DFT results

Hg4ZnSe2Te3 [R3m] by PBEsol → K<sub>0</sub> 46 GPa
Nb<sub>2</sub>IrPdSi<sub>2</sub> [Pmc2<sub>1</sub>] by PBEsol → K<sub>0</sub> 238 GPa